Computed values

We ran LAK on cubic Co3Ni (Pm-3m, cubic) and found that its formation energy from the elements is -0.05 eV atom⁻¹.